DFT results

- monoclinic InAl2Ga2P3As2 [Cm]: r2SCAN (remark: doubtful) electron effective mass m* 0.38 mₑ
- tetragonal MnGaAl2 [I4/mmm]: PBEsol+SOC calculated band gap Eg 0.00 eV